* In12Mn in Im-3, #204: r2SCAN DOS near EF (about ±0.4 eV) 0.451 states/eV per atom, near-EF spin polarization -10.15 %, maximum atom-resolved spin moment 4.251 Bohr magnetons
* Au4FeSc in P4/mmm, #123: LDA DOS near EF (about ±0.4 eV) 0.679 states/eV per atom, near-EF spin polarization -44.36 %, maximum atom-resolved spin moment 3.004 Bohr magnetons
* In2Bi3SbTe2 in P1: r2SCAN-L DOS near EF (about ±0.4 eV) 0.303 states/eV per atom
* Al9TiY2 in P-3m1, #164: HSE06 DOS near EF (about ±0.4 eV) 0.263 states/eV per atom
* GeHfMo in Pnma, #62, ε = +1.5% along [010], all other strain components zero: PBEsol DOS near EF (about ±0.4 eV) 0.467 states/eV per atom, elastic strain energy 2.850 meV/atom, uniaxial stress (tension positive) 3.576 GPa
* Al2Co3Mo in P4/mmm, #123: LDA DOS near EF (about ±0.4 eV) 0.581 states/eV per atom
* AsBiLa3Sb in C2/c, #15, 2 GPa: HSE06 DOS near EF (about ±0.4 eV) 0.105 states/eV per atom
* PbSnTi6 in Amm2, #38: HSE06 DOS near EF (about ±0.4 eV) 0.702 states/eV per atom, max. Γ phonon freq. (computed cell) 290.2 1/cm, Ti3Sn–Ti3Pb mixing energy (Cmcm endmembers as reference) 1.537 meV/atom
* CdMg3Zn4Zr4 in I4mm, #107: LDA DOS near EF (about ±0.4 eV) 0.573 states/eV per atom
* Au2GaPd in Fmmm, #69: LDA DOS near EF (about ±0.4 eV) 0.325 states/eV per atom
* AsBiSb2Y4 in Cmmm, #65: LAK DOS near EF (about ±0.4 eV) 0.138 states/eV per atom
* lautite (AsCuS): PBEsol DOS near EF (about ±0.4 eV) 0.105 states/eV per atom, Voigt–Reuss–Hill shear modulus 31.33 GPa, aggregate Young's modulus Y (VRH) 83.04 GPa, polycrystalline Poisson's ratio ν (Hill average) 0.325, isotropic aggregate VP 4.926 km/s, S-wave velocity of the polycrystalline material 2.507 km/s
* AlGa5N4P2 in P3m1, #156: LDA DOS near EF (about ±0.4 eV) 0.066 states/eV per atom
* B4TaZr in P6/mmm, #191, 1/1 superlattice: HSE06 DOS near EF (about ±0.4 eV) 0.197 states/eV per atom
* Ni3Ga in Pm-3m: HSE06 DOS near EF (about ±0.4 eV) 0.258 states/eV per atom, near-EF spin polarization -7.99 %, maximum atom-resolved spin moment 0.524 Bohr magnetons
* CuIn6Ni2Pd3 in R-3, #148: LDA DOS near EF (about ±0.4 eV) 0.429 states/eV per atom
* LuO2Sb in C2/m, #12: optB86b-vdW DOS near EF (about ±0.4 eV) 0.187 states/eV per atom
* Co6LuMgTi4 in I4/mmm, #139: LDA DOS near EF (about ±0.4 eV) 0.920 states/eV per atom, maximum atom-resolved spin moment 0.000 Bohr magnetons
* PbRh10Sn in C2/m, #12: HISS DOS near EF (about ±0.4 eV) 0.660 states/eV per atom
* Cu2S3TeV in Cm, #8: r2SCAN+D3(BJ) DOS near EF (about ±0.4 eV) 0.452 states/eV per atom, max. Γ phonon freq. (computed cell) 474.3 1/cm, Cu2VS4–Cu2VTe4 mixing energy (P-42m endmembers as reference) -16.51 meV/atom
* SrLaFe2O6 in Fm-3m: r2SCAN+SOC DOS near EF (about ±0.4 eV) 0.242 states/eV per atom, maximum atom-resolved spin moment 3.552 Bohr magnetons, maximum absolute local orbital moment 0.026 Bohr magnetons
* Ir3Mo in Pm-3m, #221: r2SCAN-L DOS near EF (about ±0.4 eV) 0.838 states/eV per atom
* Ni2PdSc6Zn3 in Cmmm, #65: LDA (VWN) DOS near EF (about ±0.4 eV) 0.742 states/eV per atom
* C3GeMoTi in P3m1, #156: MS-B86bl DOS near EF (about ±0.4 eV) 0.176 states/eV per atom